Task: estimate the PBEsol ΔSCF on r2SCAN geometries result for a tantalum–aluminum defect pair (Ta(Hf)–Al(Hf)) in HfZrO4 in Pc (polar orthorhombic phase, Hf and Zr in alternate (001) planes, charge 0, atom: Ta with 7 O at 1.93 to 2.25 Å, part of the defect) (remark: such values missed their lab check, which had only other elements; the frozen core may make Ta's shifts 10 to 20% too large).
Answer: Ta 4f binding energy minus that of tantalum substituting for hafnium in charge state +1 -0.33 eV